{"formula": "orthorhombic Al1 Ga1 In2 N8 Sc4", "sg": "Fmm2", "xc": "rev-vdW-DF2", "remark": "doubtful: it includes the strain energy of another functional's geometry", "E_mix (ref. Sc₂InAlN₄ and Sc₂InGaN₄, both Pmm2) [meV per atom]": -2.014}